DFT results

We ran r2SCAN+rVV10 on monoclinic tritellurium dichloride (space group P2_1/c) and found that its electron effective mass is 1.60 electron masses.

We ran r2SCAN+rVV10 on monoclinic PuHgTl2S4 (space group P2/m) and found that its electron effective mass is 17.00 electron masses.

We ran r2SCAN on Rb2Li3F5 (space group Ibam) and found that its electron effective mass is 0.71 electron masses.

When orthorhombic Bi2OSF2 (space group Pmc2_1) is calculated with r2SCAN+rVV10, the electron effective mass is 0.74 electron masses.

When GaBr3 (space group P21/c) is calculated with r2SCAN+rVV10, the electron effective mass is 0.56 electron masses.

We ran r2SCAN+rVV10 on monoclinic Mo2MnSe4S2 (space group Cc) and found that its electron effective mass is 3.20 electron masses.

When La2TmInO6 (space group P21/c) is calculated with r2SCAN, the electron effective mass is 0.60 electron masses.

We ran r2SCAN+rVV10 on rhombohedral ordered Hf0.75Zr0.25S2 (space group R-3m) and found that its electron effective mass is 0.57 electron masses.